amorphous InGaZnO4 of low density (5.24 g/cm³), O atom (bonded to 1 In and 2 Zn; 2.64 Å from the defect) at interstitial H (charge +1; as a hydroxyl; nearest metals Zn at 2.4 Å, Zn at 2.5 Å, In at 2.7 Å, Ga at 3.5 Å and In at 3.6 Å)
functional: r2SCAN
remark: not checked against measurements; a learned potential made the glass; without the cell's charged background, about 0.2 eV higher per unit of positive charge; with the core hole its sign may differ
initial-state O 1s binding-energy shift (relative to its element's mean in the defect-free film): -0.69 eV
initial-state O 1s binding-energy shift (relative to the same atom without the defect): 0.25 eV